| Crystal | observed | Theory | Remark | Result |
|---|---|---|---|---|
| YOF(0001) with a Hf(0001) overlayer | - | r2SCAN+rVV10 with HSE06 band edges | this method failed a lab check: a barrier's change between two metals on one substrate | electron barrier height 1.68 eV; hole barrier height 4.98 eV |
| 1L-SnO on a ZrSiS electrode | - | r2SCAN+rVV10 with HSE06 band edges | this method failed a lab check: a barrier's change between two contacts, against spectra | electron barrier height 2.53 eV; hole barrier height 1.46 eV |
| AlP(110) with a NiSb(101̄0) overlayer, coincidence cell 4 | - | r2SCAN+rVV10 with HSE06 band edges | this method failed a lab check: a barrier's change between two metals on one substrate | electron barrier height 0.814 eV; hole barrier height 1.45 eV |
| Ta(110)/orthorhombic perovskite-type LaScO₃(100) stack | - | r2SCAN+rVV10 with HSE06 band edges | - | electron barrier height 1.46 eV |
| 1L-PtSe₂ on a PdTe₂ electrode | - | r2SCAN+rVV10 with HSE06 band edges | this method failed a lab check: a barrier's change between two contacts, against spectra | electron barrier height 0.751 eV; hole barrier height 0.991 eV |
| TlInSe₂(100) with an Au(111) overlayer, coincidence cell 3 | - | r2SCAN+rVV10 with HSE06 band edges | this method failed a lab check: a barrier's change between two metals on one substrate | electron barrier height 0.250 eV; hole barrier height 0.699 eV |
| Fm-3m Pt(111) on C2/c Ta2O5(100) | Pt on Ta2O5: Schottky barrier for electrons = 0.7 eV (film, in Pt/Ta2O5/HfO2-x/Ti memristor stack) | r2SCAN+rVV10 with HSE06 band edges | this method failed a lab check: a barrier's change between two metals on one substrate | electron barrier height 1.20 eV; hole barrier height 3.49 eV |
| HfGe2 on Si(110) | - | r2SCAN with HSE06 band edges | - | electron barrier height 0.441 eV; hole barrier height 0.678 eV |
| ScAl₃N₄(010) [wurtzite (11-20)] with a PdCu₃(110) overlayer | - | r2SCAN+rVV10 with HSE06 band edges | this method failed a lab check: a barrier's change between two metals on one substrate | electron barrier height 2.65 eV; hole barrier height 2.39 eV |
| TiN deposited on Ge(100) | TiN on Ge: Schottky barrier for electrons = 0.18 eV (n-type, sputtered, annealed at 350 C, 1 nm Ti-Ge-N interlayer), Schottky barrier for holes = 0.5 eV (p-type, sputtered, annealed at 350 C, 1 nm Ti-Ge-N interlayer) | r2SCAN with HSE06 band edges | this method failed a lab check: a barrier's change between two nitrides or other such compounds on Si or Ge | electron barrier height 0.786 eV; hole barrier height -0.133 eV |
| Li deposited on InP(110) | - | r2SCAN with HSE06 band edges | this method failed a lab check: a barrier's change between two contacts on one III–V crystal; this method failed a lab check: a barrier's change between two nitrides or other such compounds on Si or Ge | electron barrier height -0.727 eV; hole barrier height 2.06 eV |
| La₂SiO₅(101̄) with an Au(111) overlayer, coincidence cell 3 | - | r2SCAN+rVV10 with HSE06 band edges | this method failed a lab check: a barrier's change between two metals on one substrate | electron barrier height 3.52 eV; hole barrier height 2.72 eV |
| VN deposited on CdTe(001) | - | r2SCAN with HSE06 band edges | this method failed a lab check: a barrier's change between two contacts on one III–V crystal; this method failed a lab check: a barrier's change between two nitrides or other such compounds on Si or Ge | electron barrier height 0.618 eV; hole barrier height 0.625 eV |
| SnO₂(100) with a ScNi₂(111) overlayer, coincidence cell 3 | - | r2SCAN+rVV10 with HSE06 band edges | this method failed a lab check: a barrier's change between two metals on one substrate | electron barrier height -0.779 eV; hole barrier height 3.63 eV |
| Ba₂ZrS₄(101) with a V₂B₃(111) overlayer | - | r2SCAN+rVV10 with HSE06 band edges | this method failed a lab check: a barrier's change between two metals on one substrate | electron barrier height -0.523 eV; hole barrier height 1.88 eV |
| AlPO₄(101̄0) with an Ag(110) overlayer, coincidence cell 2 | - | r2SCAN+rVV10 with HSE06 band edges | this method failed a lab check: a barrier's change between two metals on one substrate | electron barrier height 0.852 eV; hole barrier height 6.99 eV |
| SrZnF₄(001) with a TaNi₂(110) overlayer | - | r2SCAN+rVV10 with HSE06 band edges | this method failed a lab check: a barrier's change between two metals on one substrate | electron barrier height 1.90 eV; hole barrier height 5.76 eV |
| ErAs on In2AsP(001) | - | r2SCAN with HSE06 band edges | this method failed a lab check: a barrier's change between two contacts on one III–V crystal; this method failed a lab check: a barrier's change between two nitrides or other such compounds on Si or Ge; 4f levels left out | electron barrier height 0.245 eV; hole barrier height 0.505 eV |
| RuAl(110)/rhombohedral trifluoride-type AlF₃(011̄2) stack | - | r2SCAN+rVV10 with HSE06 band edges | - | electron barrier height 2.01 eV |
| Si₂CN₄(100) with a Ta₂Ni(110) overlayer | - | r2SCAN+rVV10 with HSE06 band edges | this method failed a lab check: a barrier's change between two metals on one substrate | electron barrier height 3.18 eV; hole barrier height 2.59 eV |
| I4/mmm WSi2(110) on P63/mmc MoTe2(0001), fit 2 | - | r2SCAN+rVV10 with HSE06 band edges | this method failed a lab check: a barrier's change between two metals on one substrate | electron barrier height 0.295 eV; hole barrier height 0.914 eV |
| 1L-GaTe on a NbS₂ electrode | - | r2SCAN+rVV10 with HSE06 band edges | this method failed a lab check: a barrier's change between two contacts, against spectra | electron barrier height 1.76 eV; hole barrier height 0.362 eV |
| Mo₃Si deposited on InAlAs₂(110) | - | r2SCAN with HSE06 band edges | this method failed a lab check: a barrier's change between two contacts on one III–V crystal; this method failed a lab check: a barrier's change between two nitrides or other such compounds on Si or Ge | electron barrier height 0.461 eV; hole barrier height 0.899 eV |
| RbCaF₃(100) with a Ti(101̄0) overlayer | - | r2SCAN+rVV10 with HSE06 band edges | this method failed a lab check: a barrier's change between two metals on one substrate | electron barrier height 0.782 eV; hole barrier height 7.94 eV |